Computed values

According to DD-r2SCAN, Mg at the Si position (Mg_Si) in 3C-SiC (ground-state configuration in each charge state) (remark: not checked against measurements) has a defect relaxation volume for q = 0 of 7.5 Å3, a (dE_f/dε_∥)_min over orientations, (001) biaxial strain, tension positive, q = 0 of -178 meV/%, a max. slope of formation energy vs. (001) biaxial tensile strain across orientational variants of the defect, charge 0 of -134 meV/%, a strain derivative of the defect formation energy for uniaxial stress along [110] (tensile strain positive), charge state 0, minimum over defect orientations of -124 meV/% and a highest slope of formation energy vs. tensile strain among defect orientations, uniaxial stress along [110], charge 0 of -65 meV/%. According to DD-r2SCAN, an interstitial Ir atom (Ir_i) in baddeleyite-type HfO2 (ground-state configuration in each charge state) (remark: not checked against measurements) has an Ω_rel for q = +1 with E_F at the valence-band maximum of 12.1 Å3, a charge-state +1 relaxation volume, Fermi level pinned to the conduction band edge of 13.3 Å3, a linear strain dependence of the formation energy under in-plane biaxial tension on (001), defect charge +1, Fermi level pinned at the valence band edge of -257 meV/% and a formation energy change per unit tensile strain under [100] uniaxial stress, q = +1, E_F at the valence band maximum of -163 meV/%. At the PBEsol level, the Ta–vacancy pair (Ta_Cu–V_Cu) in fcc Cu (at the energy minimum of the migration path) (remark: a rival form or path lies close; this method missed its lab check) shows a relaxation volume of 2.4 Å3. At the r²SCAN level, a vacancy on the Ir sublattice (V_Ir) in IrAl [Pm-3m] shows an Ω_rel (supercell size: 216 sites) of -6.2 Å3 and a vacancy-to-nearest-Al distance of 2.45 Å.